Calculated properties

PBE+U predicts that CdO4TlV in Cmcm has a magnetic moment of 0.0 μB/atom. r2SCAN predicts that As2Te3Y4 in P-43m (remark: doubtful: the gap is so narrow that the bands may be inverted) has a hole mass (harmonic mean over directions) of 0.579 m_e. HSE06@PBE predicts that Cd2S3Zn in I-4m2 (-3% biaxial strain parallel to (001)) has a calculated smallest direct gap of 2.173 eV. AM05 gives Ru3Pb2Se2 in R-3m a density of states within about 0.2 eV of the Fermi level of 1.064 states/eV per atom, a spin polarisation near the Fermi level of -21.53 % and a largest spin moment on one atom of 0.306 μB.